Simulation summary

* Sr2BiTaO6 (Pmm2): r2SCAN+rVV10 density 6.667 g/cm³, mean distance to the nearest neighbour 2.089 Å, lattice constant a 3.966 Å, lattice constant b 7.723 Å, lattice constant c 5.376 Å, mean distance from the Sr site to its 6 nearest neighbours 2.679 Å
* hexagonal CaHgPbSe3 (P-6): PBE volume 37 Å³ per atom